Computed values

[DFT (r2SCAN)] reduced-density amorphous InGaZnO4 (ρ = 4.75 g cm⁻³), O atom (bonded to 1 In, 1 Ga and 2 Zn; 3.60 Å from the defect) at interstitial H (charge +1; as a hydroxyl; nearest metals In at 2.5 Å, In at 2.6 Å, In at 2.7 Å, Zn at 2.9 Å and Ga at 3.2 Å) (remark: such values missed their lab check; a learned potential made the glass): electric quadrupole coupling constant C_Q of the O-17 nucleus = 3.23 MHz, ηQ = 0.88